Formula	Space group	Theory	Shear modulus [GPa]	Young's modulus [GPa]
orthorhombic lithium zinc scandium sulfide LiZn2ScS4	Pmn2_1	r²SCAN+rVV10	18	50
trigonal intermetallic CoCu	P-3m1	DFT (PBEsol)	82	217